Crystal, System, Method, Remark, Result
substitutional N on the O site in amorphous In-Zn-O (In:Zn = 1:3), "site-averaged, E_F at the CBM, relative to ½N₂ and ½O₂", DD-PBE0, "a learned potential made the glass; not checked against measurements, and a related check on crystals missed; a single hole may be bound too weakly", "defect formation energy, q = 0 4.71 eV"
Co(CO) adsorbed on Si-terminated CoSi2(111), -, optB88-vdW//rev-vdW-DF2, the same calculation in rev-vdW-DF2 missed its lab check, "reaction energy to form it from solid cobalt and gaseous CH₄, H₂O and H₂ 0.44 eV"
N on O's site in amorphous InGaZnO4 of low density (4.75 g/cm³), "at an O site originally bonded to Ga at 1.83 Å, Ga at 1.85 Å, Zn at 1.90 Å, Fermi level at the conduction band minimum, against ½N2 and ½O2", HISS, "a learned potential made the glass; not checked against measurements, and a related check on crystals missed; one site in one model", "defect formation energy, q = -1 4.31 eV"
an interstitial N2 molecule in amorphous In-Ga-Zn oxide (In:Ga:Zn = 1:1:4), "mean over sites beside voids, Fermi level at the conduction band minimum, against N2 gas", r²SCAN, a learned potential made the glass; not checked against measurements; without dispersion, "defect formation energy, q = 0 0.79 eV"
N occupying the oxygen site in amorphous 2:1:2 In-Ga-Zn oxide, "for E_F at the conduction band minimum and ½N₂ and ½O₂ reservoirs, at the oxygen site formerly bound to zinc at 1.93 and 1.93 Å and indium at 2.16 and 2.22 Å", r²SCAN, "a learned potential made the glass; not checked against measurements, and a related check on crystals missed; one site in one model", "defect formation energy, q = +1 5.68 eV; defect formation energy, q = -1 4.20 eV"
Ni(CO)_ad on the mixed Ni–Si termination of NiSi(111) already covered by Si adatoms at an areal density of 13.0 nm⁻², simulation cell of 1.16 nm² in the surface plane, rev-vdW-DF2, this method missed its lab check on clean surfaces, "reaction energy to form it from solid nickel and gaseous CH₄, H₂O and H₂ 1.05 eV; change in E_ads with respect to the pristine surface (positive = less strongly bound) 0.66 eV"
F on O's site in amorphous In-Ga-Zn oxide (In:Ga:Zn = 1:2:1), "at an O site originally bonded to Ga at 1.85 Å, Zn at 1.94 Å, In at 2.27 Å, Fermi level at the conduction band minimum, against ½F2 and ½O2", r²SCAN, a learned potential made the glass; not checked against measurements; one site in one model; in a larger cell the conduction band may take its electrons, "defect formation energy, q = -1 0.55 eV"
interstitial F in amorphous In-Ga-Zn oxide (In:Ga:Zn = 5:1:6), "at a site where it rests at charge -1 as a fluoride ion, with F bonded to Ga at 1.89 Å, Zn at 2.04 Å, In at 2.51 Å, Fermi level at the conduction band minimum, against ½F2", HSE06 (relaxed in HSE06), a learned potential made the glass; not checked against measurements; one site in one model, "defect formation energy, q = -1 -2.24 eV"
AlH(N(CH3)3) adsorbed on Al/Ir-terminated IrAl(110), -, rev-vdW-DF2, this method missed its lab check; a bond is so stretched that an adsorbate may be little more than its pieces, "reaction energy to form it from solid aluminum and gaseous CH₄, NH₃ and H₂ -0.13 eV"
MoCl₂ adsorbed on I-precovered Mo(110) with 6.2 I atoms per nm², simulation cell of 1.12 nm² in the surface plane, r2SCAN+rVV10//rev-vdW-DF2, the same calculation in rev-vdW-DF2 missed its lab check on clean surfaces, "formation energy relative to Mo(s), HCl(g) and H₂(g) -1.34 eV; change in E_ads with respect to the pristine surface (positive = less strongly bound) 1.75 eV"
SiF₃ adsorbed on tetragonal MoSi₂(110) with mixed Mo/Si termination, -, optB88-vdW//rev-vdW-DF2, the same calculation in rev-vdW-DF2 missed its lab check, "formation energy referenced to gas-phase HF, SiH₄ and H₂ -5.08 eV"
Ru(acac)2(CO) adsorbed on Ru(10-15), acac: acetylacetonate, rev-vdW-DF2, this method missed its lab check, "reaction energy to form it from solid ruthenium and gaseous CH₄, H₂O and H₂ 7.95 eV"
SiH₂ adspecies on the Si-terminated (011) surface of PtSi (cell axes b < a < c), -, r2SCAN+rVV10//rev-vdW-DF2, the same calculation in rev-vdW-DF2 missed its lab check, "formation energy (reference species: SiH₄(g), H₂(g)) -0.64 eV"
atomic Ta adsorbed on Si-terminated TaSi2(10-12), -, optB88-vdW//rev-vdW-DF2, the same calculation in rev-vdW-DF2 missed its lab check, ΔE_f (reference: Ta(s)) 0.95 eV
NH2CH2CH2NH adsorbed on Al/Ni-terminated NiAl(110), -, rev-vdW-DF2, this method missed its lab check, "formation energy referenced to gas-phase NH₃, CH₄ and H₂ 1.12 eV"
"absorbed moisture (a single H2O, molecular or as two -OH groups) in amorphous indium-gallium-zinc oxide with a metal atom ratio of 3:2:1", "at a site beside a void where it rests at charge 0 as two hydroxyls, with O bonded to Zn at 2.08 Å, In at 2.13 Å, In at 2.25 Å, and O bonded to In at 2.13 Å, In at 2.46 Å, Fermi level at the conduction band minimum, against water vapour", HISS, "a learned potential made the glass; not checked against measurements, and a related check on crystals missed; without dispersion; one site in one model", "defect formation energy, q = 0 -0.33 eV"